DFT results

compound  space group  theory  calculated E_gap [eV]
Mn3InSb5  P6/mmm  r²SCAN  0.0
CrOsO4  Cmmm  HSE  0.6
HgZn3S4  Pmn21  HSE  2.4
Cs2Pt(IO3)6  R-3  HSE  4.0
SrZn2Si2  P21/m  r²SCAN  0.0
Sr3Fe2PtO9  P-3m1  HSE  0.0
AlGeTe3  Cmc21  HSE  0.0
MoCl3  P-31c  HSE  3.6